DFT results

r²SCAN+rVV10 predicts that AgZnGaTe$_{3}$ [Cm] has a ρ$_{calc}$ of 5.86 g/cm³, a decomposition energy (negative if stable) of 16 meV per atom and an E$_{coh}$ per atom of 2.91 eV atom⁻¹. DFT-r2SCAN gives inverse Heusler Mn$_{2}$RuSi an E$_{f}$ of -0.37 eV atom⁻¹.